1. ordered Si₀.₅Ge₀.₅O₂ [Cmmm, No. 65]: DFT (PBEsol) frequency of the lowest Γ-point optical mode (negative values denote imaginary frequencies) 181.6 cm⁻¹, orientationally averaged electronic relative permittivity εr,∞ 3.886, long-wavelength index of refraction (isotropic average) 1.971
2. YScTa₂O₈ [P2, No. 3], +1.6% (001) biaxial strain, out-of-plane dimension fixed: GLLB-SC (remark: doubtful) directional harmonic mean hole mass ⟨1/mh*⟩⁻¹ 2.588 m₀
3. Bi2SSeTe, sheet: PBE+D3 (remark: without LO-TO splitting) highest optical phonon frequency at Γ 224 cm⁻¹
4. LaNdB₄C₄ [P4/m, No. 83]: MACE-MPA-0 (machine-learned potential) frequency of the lowest Γ-point optical mode (negative values denote imaginary frequencies) 101.0 cm⁻¹